Q: What does rev-vdW-DF2 give for Ag in place of one Si atom 4.1 Å below the Si-terminated NbSi2(10-12) surface?
A: The height of Ag relative to the top atomic plane of the clean surface is -4.04 angstrom, the off-center displacement of Ag is 0.11 angstrom, the d_min(Ag–Si) is 2.57 angstrom, the d_min(Ag–Nb) is 2.76 angstrom, the AIM atomic charge q_Ag is -0.54 e and the maximum host-atom displacement is 0.26 angstrom.

Q: What does rev-vdW-DF2 give for a substitutional silver impurity on a host site 3.9 Å below the stepped (10-15) face of ruthenium?
A: The height of Ag relative to the top atomic plane of the clean surface is -3.85 angstrom, the off-center displacement of Ag is 0.04 angstrom, the d_min(Ag–Ru) is 2.69 angstrom, the AIM atomic charge q_Ag is -0.12 e and the maximum host-atom displacement is 0.12 angstrom.

Q: What does rev-vdW-DF2 give for Ag in place of one Al atom 5.3 Å below the Al-terminated Al3Ta(110) surface?
A: The height of Ag relative to the top atomic plane of the clean surface is -5.35 angstrom, the off-center displacement of Ag is 0.01 angstrom, the d_min(Ag–Al) is 2.68 angstrom, the d_min(Ag–Ta) is 2.92 angstrom, the AIM atomic charge q_Ag is -1.33 e and the maximum host-atom displacement is 0.07 angstrom.

Q: What does rev-vdW-DF2 give for Ag substituting for one Ni atom at a depth of 0.7 Å in Si-terminated NiSi₂(111) (relaxed Ag position: off-site)?
A: The height of Ag relative to the top atomic plane of the clean surface is 1.25 angstrom, the off-center displacement of Ag is 1.97 angstrom, the d_min(Ag–Si) is 2.54 angstrom, the AIM atomic charge q_Ag is -0.10 e and the maximum host-atom displacement is 0.13 angstrom.

Q: What does rev-vdW-DF2 give for the Ag_Mo defect 2.1 Å below the Mo(110) surface?
A: The height of Ag relative to the top atomic plane of the clean surface is -2.15 angstrom, the off-center displacement of Ag is 0.02 angstrom, the d_min(Ag–Mo) is 2.78 angstrom, the AIM atomic charge q_Ag is -0.56 e and the maximum host-atom displacement is 0.16 angstrom.

Task: estimate the rev-vdW-DF2 result for Ir(111) with one top-layer Ir atom replaced by Ag.
Answer: height of Ag relative to the top atomic plane of the clean surface 0.43 angstrom, off-center displacement of Ag 0.43 angstrom, d_min(Ag–Ir) 2.81 angstrom, AIM atomic charge q_Ag 0.12 e and maximum host-atom displacement 0.05 angstrom

Task: estimate the rev-vdW-DF2 result for Si-terminated MnP-type RhSi(011) with Ag substituted for one Rh atom 0.5 Å below the surface (lattice constants ordered b < a < c).
Answer: height of Ag relative to the top atomic plane of the clean surface -0.13 angstrom, off-center displacement of Ag 0.41 angstrom, d_min(Ag–Si) 2.49 angstrom, d_min(Ag–Rh) 2.83 angstrom, AIM atomic charge q_Ag -0.18 e and maximum host-atom displacement 0.18 angstrom

Q: What does rev-vdW-DF2 give for Ag in place of one Cu atom 1.8 Å below the Cu(100) surface?
A: The height of Ag relative to the top atomic plane of the clean surface is -1.68 angstrom, the off-center displacement of Ag is 0.07 angstrom, the d_min(Ag–Cu) is 2.59 angstrom, the AIM atomic charge q_Ag is -0.17 e and the maximum host-atom displacement is 0.14 angstrom.

Q: What does rev-vdW-DF2 give for Ag substituting for one Pt atom at a depth of 1.0 Å in Si-terminated PtSi(011) (lattice constants ordered b < a < c, silver displaced from the site upon relaxation)?
A: The height of Ag relative to the top atomic plane of the clean surface is 0.18 angstrom, the off-center displacement of Ag is 1.29 angstrom, the d_min(Ag–Si) is 2.60 angstrom, the d_min(Ag–Pt) is 2.87 angstrom, the AIM atomic charge q_Ag is 0.02 e and the maximum host-atom displacement is 0.38 angstrom.

Q: What does rev-vdW-DF2 give for Ag in place of one Si atom in the top plane of the Ru/Si-terminated CsCl-type RuSi(110) surface?
A: The height of Ag relative to the top atomic plane of the clean surface is 0.65 angstrom, the off-center displacement of Ag is 0.65 angstrom, the d_min(Ag–Ru) is 2.78 angstrom, the d_min(Ag–Si) is 2.83 angstrom, the AIM atomic charge q_Ag is -0.05 e and the maximum host-atom displacement is 0.18 angstrom.

Q: What does rev-vdW-DF2 give for one Ag-for-Si substitution 3.1 Å deep in C54-type TiSi₂(111) with Si termination (unit cell with a < b < c) (remark: the clean surface is partly reconstructed)?
A: The height of Ag relative to the top atomic plane of the clean surface is -3.05 angstrom, the off-center displacement of Ag is 0.07 angstrom, the d_min(Ag–Si) is 2.59 angstrom, the d_min(Ag–Ti) is 2.71 angstrom, the AIM atomic charge q_Ag is -0.61 e and the maximum host-atom displacement is 0.22 angstrom.

Q: What does rev-vdW-DF2 give for the Ag_Pd defect 4.5 Å below the Pd(111) surface?
A: The height of Ag relative to the top atomic plane of the clean surface is -4.50 angstrom, the off-center displacement of Ag is 0.01 angstrom, the d_min(Ag–Pd) is 2.77 angstrom, the AIM atomic charge q_Ag is 0.12 e and the maximum host-atom displacement is 0.03 angstrom.